Calculated properties

Ti5FeTe2 (space group I4/mcm) / DFT (PBE) / cell volume per atom: 18 Å3/atom
KFeCuAs2 (space group I-4m2) / r2SCAN meta-GGA / cell volume per atom: 21 Å3/atom
BaOs2P2 (space group I4/mmm, tetragonal) / r2SCAN+rVV10 / cell volume per atom: 20 Å3/atom
KTl5S3 (space group Cm) / r2SCAN meta-GGA / cell volume per atom: 31 Å3/atom